Calculated properties

| Compound | Symmetry | System | Method | Remark | Result |
|---|---|---|---|---|---|
| AlN(10-10), with one OH on each top Al and one H on each top N | - | surface O atom (bonded to Al, and to Si of the adsorbate; level with the adsorbate-free surface's top heavy atom) beside reacted SiCl4 (split into Cl3Si (on O) and Cl (with no bond to the surface)), coverage 1.08 per nm² | HSE06 ΔSCF on r²SCAN+rVV10 geometries | its lab check passed, but had no case like this; the surface is metastable, as it has a lower form; other products may be lower | O 1s binding energy (referenced to the vacuum level of the adsorbate-free surface, calibrated to one measured line) 536.04 eV |
| gas-phase reaction Sn(tBu)Cl3 → SnCl3 + tBu | - | - | PBE0-D3(BJ) | - | Sn-C internuclear distance to the outgoing ligand in the undissociated reactant 2.167 Å; Wiberg-Mayer bond order to the leaving group (total) 0.77; relaxed bond force constant k_relaxed for the bond that dissociates 176 N/m; total Bader charge of the departing ligand in the reactant complex -0.15 e; electronic dissociation energy with fragments kept at their geometries in the reactant 276 kJ/mol |
| amorphous In-Ga oxide (In:Ga = 1:1) | - | O atom (bonded to 3 In and 1 Ga; 2.99 Å from the defect) at an O vacancy holding two H (charge 0; as two H on metals; the missing O was bonded to 1 In and 2 Ga; nearest metals Ga at 1.9 Å, Ga at 2.0 Å, In at 2.2 Å, In at 3.2 Å and Ga at 3.2 Å) | HSE06 on r²SCAN geometries | such values missed their lab check; a learned potential made the glass | ¹⁷O quadrupole coupling constant (C_Q) 2.96 MHz |
| zinc blende aluminum arsenide | F-43m | carbon substituting for aluminum, 1E20 defects/cc, defect charge +1, free-carrier scattering off | HSE06 (partly with r²SCAN force constants) + T-matrix and Boltzmann transport | the same calculation in r2SCAN missed its lab check on dopants that give free carriers; the defect's scattering is probably a little low | lattice thermal conductivity (T = 300 K, boundary mean free path Λ_b = 20 nm) 6.79 W m⁻¹ K⁻¹; lattice thermal conductivity (T = 300 K, boundary mean free path Λ_b = 100 nm) 14.9 W m⁻¹ K⁻¹; lattice thermal conductivity (T = 300 K, boundary mean free path Λ_b = 1000 nm) 30.7 W m⁻¹ K⁻¹ |
| uncovered (111) face of rhodium | - | surface Rh atom (bonded to 9 Rh, and to Cl of the adsorbate; 0.1 Å above the adsorbate-free surface's top heavy atom; one of 5 alike) beside reacted BCl3 (split into BCl2 (on Rh) and Cl (on Rh)), areal coverage of 1.01 per square nanometer | r²SCAN ΔSCF on r²SCAN+rVV10 geometries | its lab check passed, but had no case like this; other products may be lower | Rh 3d5/2 core-level binding energy relative to E_F (calibrated against one experimental peak) 306.88 eV; Rh 3d5/2 chemical shift referenced to the substrate's own Rh 3d5/2 line -0.34 eV; Rh 3d5/2 XPS shift due to initial-state effects, measured from the substrate's own peak -0.40 eV; Rh 3d5/2 core-level shift from the substrate line (final-state part only) 0.06 eV |
| Sr2Rh | Fm-3m | at the r2SCAN equilibrium geometry | HSE06 | the lattice has imaginary phonons at 295 K in one or more functionals | specific Sharvin conductance, (001) plane 0.409 ×10¹⁵ S/m²; specific Sharvin conductance, (110) plane 0.443 ×10¹⁵ S/m²; specific Sharvin conductance, (111) plane 0.467 ×10¹⁵ S/m² |
| amorphous indium-gallium oxide (1:5 In:Ga) | - | Ga atom (bonded to 5 O; 3.75 Å from the defect) at interstitial H (charge -1; as a hydroxyl; nearest metals Ga at 2.5 Å, Ga at 2.5 Å, Ga at 2.7 Å, Ga at 3.0 Å and Ga at 3.1 Å) | LAK on r²SCAN geometries | such values missed their lab check; a learned potential made the glass; metals trap two of the electrons, and in HSE06 such forms are almost never as stable as charge +1; includes a lasting rearrangement of the glass | quadrupole interaction constant C_Q of the ⁷¹Ga nucleus -8.4 MHz |
| clean (0001) facet of Ru | - | reaction nPrCOOH → C4H7O2* + H* (by O-H scission; nPrCOOH = butanoic acid), 1.01 nm² surface unit cell | RPBE//r²SCAN+rVV10 | not checked against measurements | reaction energy from the separated reactants to the adsorbed products, with the surface annealed -0.83 eV |
| amorphous InGaZnO4 of low density (4.75 g/cm³) | - | Zn atom (bonded to 3 O at 1.88 Å), defect-free, quenched sample 1 | LAK on r²SCAN geometries | such values missed their lab check; a learned potential made the glass | ⁶⁷Zn quadrupole coupling C_Q (eQV_zz/h) 55.1 MHz |
| monoclinic zirconium dioxide | - | threefold-coordinated O site | HSE06 | - | nearest-neighbor O–O distance 2.53 Å; O–O stretching force constant for the nearest O neighbor 4.7 eV/Å²; pair distance r(O–O) for the 2nd closest O atom 2.59 Å; spring constant for stretching between oxygen and the 2nd closest oxygen atom 4.5 eV/Å² |
| gaseous InH2Br | - | name: bromodihydridoindium | ωB97X-D3(BJ) | - | In–H distance (center to ligand) 1.701 Å; distance between the indium and bromine atoms 2.463 Å; Br–In–H interatomic angle 114 deg; θ_H-In-H 133 deg |
| reaction Pt(CH2CHCH2)2(g) + 2 SiH3Cl(g) → PtSi(s) + 2 CH3CHCH2(g) + SiCl2(g) + 2 H2(g) | - | - | ωB97M-V with measured sublimation enthalpies and rev-vdW-DF2's formation energy of the solid | this method missed its lab check | ΔH_r at 298 K -2.40 eV |
| PSG with a 1:8 P:Si atomic ratio (modeled as Si32P4O74) | - | reaction P=O + HF → P(F)-OH of one molecule with one P=O bond, at one 1.46 Å bond picked as typical, with the attacked P bonded to 4 O, and the double bond's O to 1 P | transition-state theory on r²SCAN+rVV10 | not checked against measurements; the glass is a bond-switching model; no tunnelling or back reaction | common logarithm of the preexponential factor A in s⁻¹ (T = 900 °C, zero-point contribution included) 12.1 |
| CH2NC(ads) → CH2(ads) + CN(ads) on NiSi2(111) with Si termination | - | - | harmonic transition-state theory on rev-vdW-DF2 | this method missed its lab check on barriers | log10(k_1/s⁻¹), forward step, T = 200 °C 3.4; log10(k_1/s⁻¹), forward step, T = 300 °C 5.3; log10(k_1/s⁻¹), forward step, T = 400 °C 6.6; log10 k_b (s⁻¹ per site, unit coverages) at 300 °C 3.3 |
| GaAl7N8 | Cm | tantalum substituting for gallium, chemically ordered alloy | r2SCAN | the spin is unsure | N_unpaired (q = +2) 0.0; N_unpaired (q = +1) 1; N_unpaired (q = 0) 2; N_unpaired (q = -1) 3; μ_Ta in the PAW sphere at defect charge state q = +1 0.63 Bohr magnetons; μ_Ta in the PAW sphere at defect charge state q = 0 1.18 Bohr magnetons |
| *C2H4 → *CH2CH + *H over Ir(211) | - | - | harmonic transition-state theory on RPBE//rev-vdW-DF2 | - | log10(k_1/s⁻¹), forward step, T = 200 °C 10.6; log10(k_1/s⁻¹), forward step, T = 300 °C 11.0; log10(k_1/s⁻¹), forward step, T = 400 °C 11.3; log10 k_b (s⁻¹ per site, unit coverages) at 300 °C 7.2; common logarithm of the reaction probability per molecule striking the surface from the gas at 300 °C 0.0 |